DFT results

evGW0@r²SCAN gives ScZn$_3$InO$_6$ (space group R3m) a theoretical minimum vertical band gap of 3.235 eV.